At the HSE06 level, magnesium fluorotitanate (space group P-31c, No. 163) (uniaxially strained by +1.5% along [0001]) shows a calculated band gap Eg of 6.99 eV.

According to r2SCAN+rVV10, Hf2Ru6Sc3Ta (space group Cmmm, No. 65) has a calculated band gap Eg of 0.00 eV.

At the HSE06 level, HfScSn (space group P4/nmm, No. 129) shows a calculated band gap Eg of 0.00 eV.

At the r2SCAN+rVV10 level, Fe2SbZr (space group P6_3/mmc, No. 194) (remark: not the ground state) shows a calculated band gap Eg of 0.00 eV.

According to HSE06, Cd2InO6Sb (space group R3, No. 146) has a calculated band gap Eg of 2.40 eV.

According to optB88-vdW, Cd2Pb4SeTe5 (space group C2/m, No. 12) (-3% (001) biaxial strain) has a calculated band gap Eg of 0.00 eV.

According to LDA (VWN), As2Pb2Sr (space group P-3m1, No. 164) (remark: doubtful: the gap is so narrow that the bands may be crossed or inverted) has a calculated band gap Eg of 0.14 eV.

According to r²SCAN, Rb2NaFeH6 (space group P-3m1) has a calculated band gap Eg of 0.00 eV.

According to HSE06, Co2GeNb2Si (space group P-4m2, No. 115) (uniaxially strained by +1.2% along [001]) has a calculated band gap Eg of 1.64 eV.

At the GLLB-SC level, strontium dioxide (space group C2/c, No. 15) (applied [010]–[001] shear of +0.75%) shows a calculated band gap Eg of 5.82 eV.

At the TPSSh level, InS2Sc (space group R3m, No. 160) shows a calculated band gap Eg of 0.71 eV.

At the HSE06 level, Ca2Bi2O7 (space group C2/m) shows a calculated band gap Eg of 2.53 eV.

At the PBEsol level, CaCoF5 (space group C2/m) (-1% biaxial strain in the (001) plane) (remark: doubtful: the gap is so narrow that the bands may be crossed or inverted) shows a calculated band gap Eg of 0.13 eV.

According to HSE06, ScAuSn (space group Pnma) has a calculated band gap Eg of 0.00 eV.

At the r2SCAN-L level, Zr2TaS5Te (space group Cm) (+1% biaxial strain in the (001) plane) shows a calculated band gap Eg of 0.00 eV.

According to HSE03, Mg5P4Sr (space group P-3m1, No. 164) (applied [11-20]–[0001] shear of +1.5%) has a calculated band gap Eg of 1.69 eV.